- MnFe2Ni9 (space group P-3m1), (0001) surface, 18.2 Å film: MACE-MPA-0 (machine-learned potential) surface energy σ 2.52 J m⁻²
- beta1-NiZn(1 1 0) surface, 5.7 Å film: DFT (LDA) (remark: doubtful: it includes the strain energy of another functional's geometry) surface energy σ 2.49 J m⁻²
- ZnZrO3(11-20) surface (space group R3c, #161), 7.9 Å film: DFT-PBEsol surface energy σ 1.22 J m⁻²
- Ga2AlAs3 (space group P3m1), (11-20) surface, 6.1 Å film: SCAN (remark: doubtful: it includes the strain energy of another functional's geometry) surface energy σ 0.81 J m⁻²
- LaTaO4(1 1 0) surface (space group C2/m, #12), 7.7 Å film: DFT-PBEsol surface energy σ 0.46 J m⁻²
- HfNbC2(10-10) surface (space group R-3m, #166), 4.6 Å film: DFT (r2SCAN) (remark: doubtful: it includes the strain energy of another functional's geometry) surface energy σ 4.00 J m⁻²
- beta-CoAl(1 1 0) surface, 4.0 Å film: DFT-PBE surface energy σ 2.26 J m⁻²
- Ga5NP3As(1 0 0) surface (space group Imm2, #44), 3.8 Å film: DFT (r2SCAN) surface energy σ 0.63 J m⁻²
- InBi(1 1 0) surface (space group F-43m, #216), 9.5 Å film: DFT-PBEsol surface energy σ 0.33 J m⁻²
- ordered Ta0.8Nb0.2C(1 0 0) surface (space group C2/m, #12), 4.6 Å film: DFT-PBE surface energy σ 3.51 J m⁻²
- Al3NAs2(1 0 0) surface (space group I-4m2, #119), 3.8 Å film: revTPSS (remark: doubtful: it includes the strain energy of another functional's geometry) surface energy σ 0.64 J m⁻²
- ordered Cd0.5Hg0.5S0.5Se0.5(11-20) surface (space group P3m1, #156), 8.6 Å film: MACE-MPA-0+D3(BJ) (machine-learned potential) surface energy σ 0.34 J m⁻²